Simulation summary

## PdSe6Cl2 (P21/c, monoclinic), Sb replacing Se (Sb_Se) (site 1 of 3), 1/24 substitution
r²SCAN+rVV10 results
net spin magnetization integrated over the cell: 1 μ_B
maximum atom-resolved spin moment: 0.345 μ_B